Relaxed structures from a DFT study of one H2 molecule in amorphous Ta3N5

They can include metastable forms, forms that only their symmetry keeps from distorting, and reference structures, such as a clean host or a free molecule. Many lattices were held, and may come from another functional. Learned potentials proposed many of the starting structures, and made any amorphous part.

A cell of the film with one added H2 (2 H, 70 N and 42 Ta atoms), relaxed in r2SCAN+rVV10:
114
Lattice="11.4739 -0.0054 -0.1285 -0.0057 10.9407 -0.2157 -0.1286 -0.2214 11.2567" pbc="T T T"
H 8.285 10.02 -0.227
Ta 4.021 4.32 -0.054
N 1.308 8.011 -0.138
Ta 6.946 5.015 0.071
N 3.863 7.186 0.255
N 10.646 3.204 0.513
Ta 2.222 1.631 0.566
Ta 11.022 8.603 0.608
N 10.185 10.373 0.645
N 6.396 0.602 0.924
N 9.884 7.031 0.93
N 5.748 8.777 0.898
N 7.572 3.335 1.006
N 7.103 6.675 1.018
N 2.635 3.481 1.063
Ta 10.683 1.332 1.244
Ta 10.962 5.062 1.19
N 5.061 5.004 1.449
N 3.428 0.405 1.465
N 1.248 5.917 1.532
Ta 2.365 7.524 1.542
Ta 5.196 10.446 1.703
N 0.926 1.099 2.209
Ta 5.342 7.072 2.203
N 0.809 8.914 2.353
N 3.538 9.012 2.48
Ta 8.448 6.824 2.648
Ta 2.03 10.489 2.574
N 9.502 4.935 2.749
N 9.45 1.609 2.762
Ta 8.38 3.209 2.83
N 0.382 4.019 2.831
Ta 2.244 4.619 2.807
N 3.449 6.433 2.988
Ta 5.365 4.084 3.247
N 7.719 8.432 3.345
N 6.676 5.805 3.367
N 6.596 2.59 3.548
N 3.649 3.277 3.571
N 5.763 10.611 3.578
N 10.19 7.496 3.86
N 5.337 7.753 4.244
Ta 10.844 4.261 4.353
Ta 3.414 8.314 4.355
Ta 0.093 8.73 4.391
N 2.058 10.277 4.464
N 10.496 10.399 4.522
Ta 10.05 1.384 4.741
N 9.039 3.302 4.846
N 1.931 4.675 4.807
Ta 6.773 9.229 4.831
Ta 5.946 1.317 4.939
N 1.722 7.508 4.932
N 0.128 2.457 5.096
N 5.107 4.655 5.119
Ta 6.202 6.256 5.413
N 8.153 5.893 5.463
N 4.087 1.627 5.633
Ta 3.474 3.715 5.687
N 11.045 5.497 5.841
Ta 9.673 6.971 5.863
N 4.04 9.33 5.938
N 7.084 0.091 6.034
N 8.546 8.749 6.015
Ta 1.659 6.023 6.187
Ta 3.098 0.12 6.253
N 6.839 2.524 6.33
N 11.259 8.506 6.304
Ta 9.954 10.106 6.496
Ta 7.939 4.018 6.613
N 9.807 1.208 6.698
N 3.522 5.8 6.743
N 6.216 8.091 6.661
Ta 0.406 2.319 7.1
N 1.665 3.812 7.195
N 1.514 0.774 7.262
N 6.483 5.274 7.292
Ta 7.796 1.251 7.633
N 4.331 3.314 7.804
Ta 4.673 8.954 7.831
N 9.558 7.05 7.934
Ta 7.713 8.47 8.01
N 8.594 3.103 8.149
N 3.841 -0.054 8.23
Ta 4.787 5.186 8.166
N 8.592 10.257 8.185
N 11.192 10.316 8.185
N 1.065 6.479 8.259
Ta 0.134 8.292 8.412
N 11.255 2.921 8.697
N 4.26 7.336 8.839
Ta 4.539 1.752 8.93
N 1.982 8.974 8.872
N 6.449 1.193 9.043
Ta 0.985 4.635 8.958
Ta 1.683 -0.007 9.13
N 6.098 9.192 9.117
N 7.605 7.328 9.742
N 2.66 4.995 9.834
Ta 9.354 6.542 9.831
Ta 10.008 10.557 9.822
Ta 9.765 3.316 9.905
Ta 2.554 7.096 9.89
N 10.381 8.456 9.904
N 2.812 1.546 9.998
N 5.464 5.442 10.075
N 8.408 4.768 10.207
N 10.957 5.083 10.205
Ta 5.747 7.581 10.427
H 7.736 9.834 10.398
N 9.031 1.312 10.461
N 5.189 2.747 10.688
N 0.502 0.444 10.753
Ta 6.931 1.62 11.013

A cell of the film with one added H2 (2 H, 70 N and 42 Ta atoms), relaxed in r2SCAN+rVV10:
114
Lattice="11.4739 -0.0054 -0.1285 -0.0057 10.9407 -0.2157 -0.1286 -0.2214 11.2567" pbc="T T T"
Ta 4.028 4.322 -0.053
N 1.317 8.034 -0.146
Ta 6.953 4.993 0.07
N 3.862 7.189 0.261
N 10.633 3.204 0.523
Ta 2.193 1.657 0.598
Ta 11.002 8.622 0.596
N 10.068 10.354 0.566
N 6.396 0.523 0.858
N 9.896 7.04 0.924
N 7.572 3.308 1.001
N 7.116 6.651 1.019
N 5.757 8.739 0.96
N 2.616 3.507 1.055
Ta 10.601 1.326 1.216
Ta 10.964 5.074 1.187
N 5.059 4.999 1.456
N 1.241 5.942 1.536
Ta 2.356 7.55 1.535
N 3.406 0.491 1.564
Ta 5.182 10.437 1.712
N 0.853 1.083 2.176
Ta 5.352 7.053 2.213
N 0.778 8.937 2.342
N 3.503 9.052 2.477
Ta 8.451 6.817 2.65
Ta 1.996 10.523 2.595
N 9.496 4.931 2.741
N 9.42 1.592 2.762
Ta 8.369 3.208 2.829
N 0.384 4.038 2.833
Ta 2.243 4.645 2.809
N 3.445 6.456 2.99
Ta 5.359 4.077 3.25
N 6.679 5.793 3.374
N 7.72 8.415 3.365
N 6.587 2.58 3.54
N 3.636 3.289 3.565
N 5.784 10.607 3.561
N 10.185 7.485 3.856
N 5.335 7.751 4.247
Ta 3.411 8.321 4.342
Ta 10.838 4.265 4.35
Ta 0.085 8.722 4.383
N 2.03 10.283 4.483
N 10.489 10.396 4.52
Ta 10.052 1.384 4.739
N 9.038 3.298 4.841
N 1.934 4.684 4.809
Ta 6.775 9.22 4.845
Ta 5.949 1.311 4.939
N 1.722 7.512 4.925
N 0.128 2.462 5.093
N 5.104 4.652 5.121
Ta 6.2 6.252 5.419
N 8.148 5.884 5.468
N 4.092 1.628 5.613
Ta 3.471 3.717 5.688
N 11.043 5.497 5.84
Ta 9.666 6.968 5.869
N 4.047 9.331 5.931
N 7.076 0.083 6.043
N 8.542 8.749 6.029
Ta 3.106 0.123 6.246
Ta 1.66 6.029 6.187
N 6.844 2.524 6.321
N 11.248 8.487 6.29
Ta 9.955 10.101 6.487
Ta 7.939 4.019 6.618
N 9.805 1.206 6.691
N 3.523 5.805 6.75
N 6.222 8.086 6.673
Ta 0.405 2.326 7.1
N 1.662 3.82 7.195
N 1.54 0.804 7.268
N 6.479 5.266 7.296
Ta 7.792 1.25 7.629
N 4.319 3.312 7.806
Ta 4.688 8.944 7.824
N 9.546 7.031 7.932
Ta 7.717 8.492 8.045
N 11.229 10.31 8.14
N 3.86 -0.047 8.213
N 8.592 3.097 8.153
Ta 4.783 5.187 8.175
N 8.613 10.269 8.206
N 1.066 6.472 8.257
Ta 0.162 8.297 8.392
N 11.254 2.924 8.701
N 2.006 8.968 8.836
Ta 4.532 1.757 8.938
N 4.282 7.333 8.852
N 6.444 1.201 9.034
Ta 0.991 4.636 8.963
Ta 1.703 -0.008 9.118
N 6.109 9.198 9.127
N 2.676 4.999 9.826
Ta 9.372 6.544 9.824
N 7.634 7.364 9.782
Ta 10.061 10.564 9.796
Ta 9.763 3.317 9.909
Ta 2.567 7.098 9.891
N 10.416 8.455 9.875
N 2.818 1.523 10.031
N 5.476 5.449 10.081
N 8.413 4.776 10.202
N 10.965 5.079 10.215
H 4.311 10.028 10.372
N 9.032 1.298 10.481
Ta 5.774 7.583 10.455
N 0.494 0.429 10.732
N 5.197 2.751 10.694
H 3.678 9.797 10.701
Ta 6.943 1.585 11.002

A cell of the film with one added H2 (2 H, 70 N and 42 Ta atoms), relaxed in r2SCAN+rVV10:
114
Lattice="11.4739 -0.0054 -0.1285 -0.0057 10.9407 -0.2157 -0.1286 -0.2214 11.2567" pbc="T T T"
N 1.31 8.04 -0.121
Ta 4.026 4.327 -0.032
Ta 6.95 5.008 0.097
N 3.859 7.194 0.281
N 10.654 3.233 0.527
Ta 2.233 1.637 0.591
Ta 11.011 8.634 0.613
N 10.119 10.394 0.586
N 6.39 0.555 0.88
N 9.904 7.052 0.949
N 7.571 3.323 1.029
N 5.746 8.756 0.968
N 2.639 3.484 1.081
N 7.113 6.661 1.061
Ta 10.669 1.361 1.222
Ta 10.974 5.093 1.201
N 3.434 0.411 1.496
N 5.052 5.004 1.484
N 1.271 5.915 1.517
Ta 2.362 7.54 1.556
Ta 5.198 10.441 1.735
H 8.13 10.742 2.146
N 0.915 1.094 2.189
Ta 5.345 7.055 2.253
N 0.784 8.934 2.368
N 3.519 9.027 2.509
H 8.291 10.12 2.52
Ta 2.02 10.5 2.596
Ta 8.432 6.798 2.694
N 9.5 1.663 2.772
Ta 8.384 3.228 2.85
Ta 2.256 4.634 2.825
N 9.505 4.943 2.771
N 0.387 4.057 2.854
N 3.432 6.447 3.015
Ta 5.367 4.057 3.269
N 6.673 5.765 3.402
N 7.654 8.342 3.463
N 6.604 2.564 3.562
N 3.64 3.274 3.586
N 5.736 10.593 3.621
N 10.172 7.5 3.882
N 5.304 7.719 4.296
Ta 10.847 4.274 4.375
Ta 3.401 8.318 4.38
Ta 0.073 8.734 4.405
N 2.048 10.294 4.489
N 10.473 10.404 4.54
Ta 10.056 1.4 4.762
N 1.938 4.682 4.828
N 9.04 3.305 4.87
Ta 6.727 9.214 4.924
Ta 5.954 1.307 4.961
N 1.707 7.519 4.956
N 0.136 2.469 5.116
N 5.114 4.633 5.141
Ta 6.197 6.241 5.449
N 8.151 5.883 5.495
N 4.099 1.634 5.648
Ta 3.477 3.715 5.712
N 11.046 5.511 5.859
Ta 9.66 6.977 5.898
N 4.057 9.338 5.962
N 7.089 0.088 6.071
N 8.528 8.752 6.07
Ta 1.665 6.026 6.207
Ta 3.11 0.129 6.263
N 11.238 8.504 6.315
N 6.846 2.524 6.351
Ta 9.944 10.111 6.511
Ta 7.94 4.021 6.639
N 9.816 1.218 6.72
N 6.207 8.087 6.724
N 3.534 5.811 6.763
Ta 0.408 2.33 7.122
N 1.663 3.829 7.213
N 1.539 0.805 7.276
N 6.478 5.267 7.321
Ta 7.8 1.261 7.66
N 4.323 3.322 7.824
Ta 4.658 8.957 7.873
N 9.554 7.043 7.963
Ta 7.706 8.508 8.084
N 3.845 -0.038 8.247
N 8.595 3.109 8.178
Ta 4.784 5.195 8.199
N 8.612 10.279 8.241
N 11.234 10.319 8.163
N 1.076 6.488 8.276
Ta 0.156 8.306 8.416
N 11.256 2.938 8.718
N 4.272 7.33 8.877
N 2.02 8.977 8.869
Ta 4.542 1.767 8.952
Ta 0.992 4.646 8.978
Ta 1.714 0.004 9.13
N 6.45 1.204 9.058
N 6.08 9.213 9.168
N 7.625 7.379 9.809
Ta 10.069 10.588 9.817
Ta 9.766 3.338 9.923
N 2.671 5.003 9.851
Ta 9.368 6.558 9.855
Ta 2.559 7.106 9.911
N 10.411 8.476 9.898
N 2.821 1.555 10.019
N 5.476 5.46 10.107
N 8.408 4.791 10.23
N 10.961 5.102 10.221
N 9.042 1.322 10.494
Ta 5.758 7.597 10.474
N 0.512 0.466 10.741
N 5.204 2.767 10.705
Ta 6.948 1.604 11.02

A cell of the film with one added H2 (2 H, 70 N and 42 Ta atoms), relaxed in r2SCAN+rVV10:
114
Lattice="11.496 -0.0152 -0.0199 -0.0121 10.8739 -0.235 -0.017 -0.2345 10.8884" pbc="T T T"
N 4.518 7.463 -0.002
N 0.594 0.692 0.264
Ta 2.396 1.862 0.364
N 1.06 3.432 0.426
Ta 2.519 7.872 0.479
N 4.501 1.306 0.658
Ta 10.32 3.836 0.809
Ta 6.634 1.054 0.93
N 8.417 4.52 0.907
Ta 10.214 0.531 1.01
H 9.33 6.872 1.034
H 10.063 7.002 0.987
N 6.909 7.214 1.23
N 9.323 9.524 1.166
N 0.86 8.393 1.463
Ta 1.828 4.874 1.618
N 3.415 9.392 1.637
Ta 5.182 8.335 1.799
N 6.031 10.094 1.831
N 8.469 1.282 1.951
N 2.274 0.991 2.12
N 0.164 5.543 2.228
N 2.793 6.572 2.243
Ta 1.283 10.166 2.239
Ta 4.178 0.403 2.348
Ta 7.097 5.414 2.253
N 10.687 3.13 2.691
N 11 0.102 2.824
N 5.924 1.553 2.868
N 5.349 4.671 2.865
N 2.3 3.902 3.237
Ta 0.843 7.325 3.188
Ta 9.616 9.598 3.207
N 7.79 3.681 3.543
N 5.079 7.345 3.496
N 10.495 7.926 3.546
Ta 9.176 2.282 3.588
N 7.773 6.334 3.799
Ta 3.767 5.733 3.861
N 7.767 9.053 3.85
N 1.546 9.251 3.933
Ta 6.748 0.008 4.011
Ta 5.883 3.14 4.109
Ta 0.031 4.443 4.116
N 3.646 1.152 4.244
N 1.702 6.094 4.58
N 5.352 9.812 4.621
N 8.692 0.524 4.698
N 10.323 5.729 4.699
Ta 6.458 7.968 4.764
Ta 2.581 2.639 4.907
N 4.224 3.979 5.135
Ta 8.368 5.085 5.196
N 10.62 9.709 5.214
N 9.973 3.158 5.301
N 6.123 1.416 5.438
N 0.964 1.142 5.486
Ta 10.25 7.602 5.616
Ta 1.056 10.061 5.67
N 3.972 6.453 5.816
Ta 4.383 0.362 5.932
N 6.842 3.807 5.931
N 1.083 3.909 5.869
N 6.758 6.244 6.033
Ta 9.154 10.591 6.25
N 0.487 7.714 6.378
Ta 11.363 2.383 6.468
N 3.015 9.893 6.463
Ta 1.839 5.897 6.575
N 3.216 2.063 6.664
Ta 5.253 4.902 6.681
N 8.821 8.63 6.748
N 6.139 8.643 6.813
N 9.258 6.068 6.858
Ta 6.708 2.247 7.25
Ta 4.316 7.705 7.328
Ta 7.659 7.184 7.528
N 10.212 0.963 7.581
N 7.601 0.316 7.693
N 0.667 9.942 7.833
N 2.499 7.452 7.878
N 5.106 0.778 7.966
N 2.901 4.665 7.978
N 5.421 3.498 8.116
N 0.423 5.761 8.094
N 8.221 2.924 8.339
N 5.185 6.274 8.323
Ta 3.819 2.251 8.418
N 0.608 2.572 8.417
Ta 6.25 9.894 8.4
Ta 0.616 7.976 8.487
Ta 2.752 9.919 8.488
Ta 10.025 5.821 8.79
N 4.498 9.199 8.872
Ta 0.172 0.716 9.189
N 7.979 5.764 9.152
N 7.215 8.208 9.257
N 2.449 0.833 9.38
Ta 8.539 1.179 9.356
Ta 1.165 4.199 9.383
N 10.292 7.639 9.36
N 9.921 10.469 9.625
Ta 3.895 5.146 9.692
N 1.808 8.731 9.882
Ta 7.459 3.974 10.024
N 3.241 3.305 10.132
N 10.793 4.684 10.146
N 7.38 10.481 10.13
Ta 8.906 8.968 10.231
Ta 6.32 6.706 10.312
N 7.046 2.091 10.447
N 9.956 2.008 10.628
N 5.774 4.752 10.568
N 2.195 5.729 10.58

A cell of the film with one added H2 (2 H, 70 N and 42 Ta atoms), relaxed in r2SCAN+rVV10:
114
Lattice="11.496 -0.0152 -0.0199 -0.0121 10.8739 -0.235 -0.017 -0.2345 10.8884" pbc="T T T"
N 4.535 7.487 0.016
N 0.574 0.713 0.236
Ta 2.369 1.837 0.327
N 1.092 3.429 0.426
Ta 2.532 7.827 0.49
N 4.505 1.288 0.635
Ta 10.34 3.881 0.842
Ta 6.607 1.054 0.926
N 8.458 4.589 0.931
Ta 10.216 0.535 1.01
H 3.837 3.819 1.076
N 6.937 7.221 1.232
N 9.339 9.493 1.152
N 0.871 8.38 1.468
Ta 1.849 4.845 1.639
H 4.227 4.136 1.664
N 3.415 9.376 1.67
Ta 5.189 8.352 1.813
N 6.028 10.108 1.836
N 8.446 1.227 2.001
N 2.266 0.973 2.08
N 0.149 5.527 2.192
N 2.806 6.552 2.248
Ta 4.161 0.403 2.34
Ta 7.152 5.472 2.288
Ta 1.301 10.13 2.26
N 10.699 3.101 2.697
N 11.014 0.094 2.811
N 5.894 1.587 2.864
N 5.4 4.731 2.918
Ta 0.792 7.287 3.167
Ta 9.614 9.61 3.198
N 2.227 3.895 3.294
N 7.821 3.694 3.542
N 5.093 7.362 3.512
N 10.472 7.928 3.533
Ta 9.185 2.276 3.593
N 7.831 6.366 3.836
N 7.768 9.075 3.832
Ta 3.766 5.762 3.895
N 1.531 9.224 3.949
Ta 6.757 0.038 3.998
Ta 5.927 3.16 4.118
Ta 0.047 4.423 4.119
N 3.588 1.101 4.243
N 1.695 6.105 4.575
N 5.374 9.821 4.617
N 8.687 0.537 4.721
N 10.363 5.736 4.706
Ta 6.479 7.983 4.769
Ta 2.569 2.625 4.92
N 4.232 3.976 5.125
Ta 8.412 5.08 5.22
N 10.607 9.71 5.206
N 9.962 3.179 5.311
N 6.104 1.434 5.428
N 0.948 1.143 5.492
Ta 10.242 7.61 5.61
Ta 1.044 10.054 5.67
N 3.978 6.464 5.818
Ta 4.374 0.332 5.906
N 6.872 3.809 5.94
N 1.081 3.906 5.883
N 6.765 6.242 6.029
Ta 9.15 10.593 6.261
N 0.469 7.719 6.385
Ta 11.353 2.391 6.471
N 3.004 9.891 6.457
Ta 1.817 5.937 6.573
N 3.223 2.044 6.658
Ta 5.258 4.904 6.663
N 6.145 8.64 6.81
N 8.818 8.628 6.76
N 9.268 6.069 6.868
Ta 6.713 2.251 7.247
Ta 4.33 7.707 7.331
Ta 7.654 7.174 7.533
N 10.205 0.972 7.581
N 7.605 0.33 7.699
N 0.642 9.919 7.826
N 2.876 4.753 7.946
N 2.493 7.52 7.851
N 5.123 0.732 7.958
N 5.386 3.481 8.075
N 0.418 5.787 8.105
N 5.189 6.269 8.318
Ta 3.844 2.176 8.396
N 0.598 2.568 8.415
N 8.211 2.937 8.359
Ta 6.263 9.896 8.397
Ta 0.595 7.964 8.506
Ta 2.743 9.864 8.484
Ta 10.017 5.815 8.816
N 4.509 9.199 8.87
N 7.976 5.763 9.147
Ta 0.173 0.692 9.158
N 7.211 8.201 9.262
N 2.427 0.786 9.351
Ta 8.538 1.2 9.381
Ta 1.177 4.19 9.354
N 10.281 7.622 9.419
Ta 3.903 5.107 9.643
N 9.914 10.487 9.622
N 1.795 8.697 9.9
N 3.193 3.259 10
Ta 7.49 3.988 10.058
N 10.812 4.666 10.136
N 7.372 10.494 10.127
Ta 8.902 8.976 10.222
Ta 6.32 6.708 10.323
N 7.051 2.117 10.484
N 5.781 4.744 10.541
N 2.238 5.697 10.58
N 9.914 2.038 10.683

A cell of the film with one added H2 (2 H, 70 N and 42 Ta atoms), relaxed in r2SCAN+rVV10:
114
Lattice="11.496 -0.0152 -0.0199 -0.0121 10.8739 -0.235 -0.017 -0.2345 10.8884" pbc="T T T"
N 4.481 7.293 -0.033
H 5.802 9.512 0.093
N 0.613 0.675 0.273
Ta 2.411 1.844 0.368
N 1.08 3.406 0.431
Ta 2.534 7.811 0.474
N 4.551 1.282 0.677
Ta 10.36 3.839 0.837
N 8.478 4.564 0.931
Ta 10.233 0.51 1.016
Ta 6.689 1.077 0.962
N 6.937 7.223 1.202
N 9.338 9.472 1.164
N 0.887 8.377 1.463
Ta 1.834 4.853 1.622
N 3.464 9.374 1.59
Ta 5.216 8.35 1.773
N 8.513 1.263 1.965
N 6.075 10.102 2
N 2.306 0.969 2.115
N 0.163 5.522 2.217
Ta 7.133 5.45 2.247
N 2.793 6.555 2.247
Ta 1.3 10.151 2.227
Ta 4.213 0.405 2.366
N 10.725 3.103 2.709
N 11.02 0.066 2.824
N 5.955 1.566 2.896
N 5.382 4.689 2.872
N 2.317 3.895 3.249
Ta 0.858 7.317 3.181
Ta 9.621 9.569 3.202
N 7.83 3.688 3.544
N 5.093 7.372 3.459
N 10.507 7.909 3.538
Ta 9.204 2.282 3.612
N 7.806 6.344 3.796
Ta 3.789 5.734 3.856
N 1.558 9.241 3.926
N 7.811 9.057 3.964
Ta 6.766 0.018 4.091
Ta 5.932 3.16 4.106
Ta 0.057 4.434 4.123
N 3.634 1.138 4.257
N 1.729 6.091 4.583
N 8.713 0.548 4.718
N 10.354 5.728 4.701
N 5.384 9.809 4.73
Ta 6.457 7.953 4.776
Ta 2.608 2.655 4.93
N 4.254 3.981 5.141
Ta 8.41 5.089 5.196
N 10.628 9.701 5.201
N 9.996 3.168 5.315
N 0.973 1.141 5.492
N 6.104 1.447 5.454
Ta 10.265 7.605 5.62
Ta 1.065 10.062 5.661
N 4.034 6.47 5.793
Ta 4.375 0.362 5.937
N 6.892 3.809 5.942
N 1.106 3.906 5.878
N 6.802 6.243 6.027
Ta 9.187 10.584 6.263
N 0.497 7.702 6.377
Ta 11.385 2.381 6.479
N 2.997 9.914 6.457
Ta 1.844 5.911 6.585
N 3.227 2.074 6.691
Ta 5.295 4.903 6.669
N 6.195 8.608 6.833
N 8.899 8.644 6.835
N 9.29 6.069 6.859
Ta 6.729 2.254 7.256
Ta 4.347 7.688 7.336
Ta 7.699 7.191 7.532
N 10.226 0.963 7.593
N 7.619 0.32 7.693
N 0.662 9.927 7.833
N 2.513 7.478 7.854
N 5.135 0.763 7.984
N 2.886 4.705 8.006
N 5.422 3.49 8.092
N 0.43 5.764 8.092
N 5.196 6.248 8.32
Ta 3.855 2.218 8.436
N 0.631 2.552 8.425
N 8.245 2.922 8.359
Ta 6.292 9.901 8.372
Ta 0.618 7.965 8.499
Ta 2.746 9.891 8.476
Ta 10.044 5.805 8.806
N 4.511 9.2 8.815
N 7.999 5.764 9.137
Ta 0.19 0.702 9.197
N 7.229 8.201 9.262
N 2.465 0.804 9.389
Ta 8.569 1.181 9.374
Ta 1.185 4.191 9.376
N 10.319 7.603 9.434
N 9.942 10.459 9.633
Ta 3.91 5.133 9.717
N 1.818 8.701 9.882
Ta 7.529 3.981 10.047
N 3.276 3.282 10.147
N 10.805 4.65 10.137
N 7.4 10.492 10.142
Ta 8.927 8.951 10.223
Ta 6.333 6.674 10.286
N 7.099 2.109 10.496
N 9.978 2 10.648
N 5.829 4.718 10.552
N 2.165 5.69 10.587
H 5.136 9.107 10.624

A cell of the film with one added H2 (2 H, 70 N and 42 Ta atoms), relaxed in r2SCAN+rVV10:
114
Lattice="11.496 -0.0152 -0.0199 -0.0121 10.8739 -0.235 -0.017 -0.2345 10.8884" pbc="T T T"
N 9.835 2.296 -0.066
N 4.441 7.479 -0.042
N 0.575 0.717 0.224
Ta 2.367 1.842 0.34
N 1.046 3.435 0.398
Ta 2.453 7.806 0.449
N 4.471 1.254 0.625
H 7.441 9.418 0.635
H 7.681 8.709 0.84
Ta 6.452 1.049 0.901
Ta 10.315 3.961 0.858
N 8.444 4.677 0.93
Ta 10.273 0.579 1.06
N 9.682 9.517 1.111
N 6.773 7.159 1.223
N 0.827 8.358 1.472
Ta 1.834 4.837 1.607
N 3.325 9.362 1.681
Ta 5.056 8.295 1.82
N 5.914 10.047 1.778
N 2.253 0.968 2.078
N 0.126 5.494 2.163
N 2.835 6.522 2.204
N 8.362 0.914 2.288
Ta 7.096 5.472 2.26
Ta 1.293 10.105 2.266
Ta 4.112 0.348 2.394
N 10.647 3.079 2.679
N 5.822 1.575 2.843
N 11.088 0.19 2.878
N 5.351 4.682 2.858
N 2.27 3.849 3.224
Ta 0.709 7.286 3.165
Ta 9.636 9.761 3.256
N 7.805 3.66 3.526
N 5.076 7.334 3.546
N 10.441 7.968 3.525
Ta 9.188 2.281 3.652
N 7.78 9.082 3.686
Ta 3.76 5.729 3.84
N 7.815 6.363 3.796
Ta 6.844 0.092 3.911
N 1.524 9.182 3.946
Ta 5.897 3.163 4.076
Ta 0.029 4.411 4.104
N 3.554 1.031 4.271
N 1.656 6.065 4.525
N 5.398 9.85 4.526
N 10.353 5.727 4.68
Ta 6.5 8.053 4.715
N 8.697 0.517 4.821
Ta 2.582 2.613 4.919
N 4.224 3.952 5.11
Ta 8.359 5.095 5.193
N 10.619 9.723 5.209
N 9.967 3.152 5.323
N 6.141 1.427 5.401
N 0.965 1.127 5.5
Ta 10.226 7.617 5.574
Ta 1.074 10.036 5.657
N 3.899 6.415 5.817
Ta 4.429 0.308 5.896
N 6.853 3.825 5.927
N 1.093 3.897 5.856
N 6.723 6.279 5.991
Ta 9.166 10.604 6.329
N 0.464 7.707 6.352
Ta 11.383 2.372 6.477
Ta 1.813 5.929 6.524
N 3.046 9.857 6.452
N 3.23 2.045 6.66
Ta 5.245 4.908 6.653
N 8.778 8.623 6.689
N 9.233 6.072 6.831
N 6.109 8.689 6.759
Ta 6.696 2.243 7.236
Ta 4.302 7.726 7.262
Ta 7.621 7.19 7.5
N 10.23 1.02 7.604
N 7.619 0.354 7.712
N 2.488 7.497 7.848
N 0.654 9.916 7.792
N 5.135 0.782 7.962
N 2.837 4.711 7.97
N 5.373 3.496 8.06
N 0.4 5.796 8.083
N 5.17 6.297 8.283
Ta 3.823 2.204 8.41
N 0.652 2.537 8.412
N 8.15 2.937 8.405
Ta 6.273 9.905 8.388
Ta 0.596 7.947 8.473
Ta 2.755 9.86 8.49
Ta 9.988 5.831 8.764
N 4.515 9.206 8.859
Ta 0.18 0.656 9.137
N 7.954 5.801 9.124
N 7.214 8.227 9.232
Ta 1.131 4.184 9.348
N 2.461 0.783 9.366
N 10.267 7.644 9.385
Ta 8.505 1.238 9.473
Ta 3.846 5.13 9.649
N 9.891 10.555 9.589
N 1.764 8.72 9.883
N 10.723 4.606 10.047
N 3.243 3.292 10.121
Ta 7.466 4.036 10.053
N 7.346 10.558 10.094
Ta 6.241 6.739 10.251
Ta 8.957 9.007 10.251
N 5.751 4.778 10.494
N 2.139 5.708 10.556
N 7.086 2.192 10.659

A cell of the film with one added H2 (2 H, 70 N and 42 Ta atoms), relaxed in r2SCAN+rVV10:
114
Lattice="11.1977 0.3115 -0.0733 0.3127 11.1717 0.2316 -0.0742 0.232 11.2453" pbc="T T T"
Ta 9.12 6.065 0.187
N 5.833 2.706 0.328
Ta 3.924 8.357 0.36
N 0.756 2.784 0.504
Ta 3.288 5.035 0.621
N 7.2 5.226 0.609
Ta 7.935 0.323 0.754
N 10.883 7.14 1.021
N 6.812 10.159 0.996
Ta 11.445 11.165 1.095
N 1.574 0.534 1.187
N 8.181 7.534 1.331
N 9.79 1.321 1.489
N 3.743 6.643 1.524
Ta 10.408 3.521 1.828
Ta 2.304 2.346 1.936
N 3.755 3.693 1.898
Ta 9.679 8.634 1.882
N 0.522 9.207 2.139
Ta 5.175 10.497 2.074
N 4.054 1.098 2.237
Ta 5.525 2.556 2.214
N 7.204 1.374 2.317
N 9.429 5.214 2.291
N 3.718 9.096 2.285
N 0.902 4.143 2.629
Ta 7.493 5.899 2.718
N 6.397 4.233 2.936
N 9.076 10.251 3.002
Ta 0.303 6.005 3.06
Ta 9.008 1.112 3.412
Ta 2.005 9.14 3.361
N 6.167 7.268 3.502
N 10.362 2.645 3.59
Ta 4.141 6.777 3.61
N 9.889 7.673 3.633
N 1.879 7.129 3.693
N 2.194 2.138 3.857
N 5.463 10.41 4.058
Ta 3.662 0.839 4.327
N 5.242 2.193 4.617
N 3.93 5.199 4.551
N 2.46 10.634 4.588
Ta 0.64 3.291 4.71
N 7.944 5.347 4.712
Ta 9.646 9.409 4.685
N 8.106 2.203 4.806
Ta 6.8 3.658 4.771
N 0.269 5.422 4.908
Ta 6.057 8.795 4.872
N 0.51 8.926 5.009
N 4.168 8.057 5.156
N 10.216 11.373 5.245
Ta 9.601 5.735 5.726
N 8.008 9.165 5.666
Ta 1.21 7.228 5.9
Ta 0.992 10.596 6
N 0.514 1.522 6.089
N 10.208 3.944 6.094
Ta 9.472 2.085 6.226
N 1.96 3.741 6.159
N 3.416 1.049 6.325
N 5.643 4.124 6.369
Ta 3.566 4.792 6.409
Ta 5.017 2.044 6.718
N 10.684 7.381 6.692
N 6.438 0.655 6.836
N 5.736 9.059 6.881
N 2.738 6.42 7.024
N 2.176 8.886 7.04
Ta 4.075 8.029 7.232
Ta 1.96 2.17 7.341
N 7.986 3.108 7.303
N 8.585 6.052 7.407
Ta 7.296 10.028 7.432
Ta 6.864 5.103 7.586
N 8.962 0.682 7.764
N 3.725 3.307 7.938
N 0.408 10.496 7.874
N 5.581 6.484 8.12
H 10.167 4.024 8.275
Ta 9.632 7.461 8.423
Ta 7.44 1.689 8.46
N 8.752 9.22 8.696
N 2.423 0.437 8.784
H 9.641 4.168 8.811
N 5.391 1.596 8.882
N 3.966 9.212 8.921
Ta 1.906 9.578 8.909
N 0.889 2.718 9
N 11.271 8.698 9.175
Ta 10.247 10.56 9.168
N 6.744 4.234 9.336
N 6.533 10.197 9.38
Ta 4.656 10.937 9.574
Ta 4.547 3.176 9.828
N 10.415 6.245 9.789
N 7.988 7.158 9.926
Ta 0.123 4.065 10.22
Ta 6.044 6.354 10.192
Ta 1.602 1.387 10.345
N 7.947 1.694 10.421
N 4.453 5.178 10.436
N 0.471 11.045 10.477
Ta 7.5 9.09 10.65
N 1.57 5.382 10.717
Ta 0.699 7.147 10.715
N 2.171 8.437 10.689
N 3.192 2.424 10.859
Ta 7.472 3.651 10.967
N 5.661 8.036 10.978
N 9.467 4.222 11.171
N 9.299 10.128 11.364
N 4.255 10.598 11.396
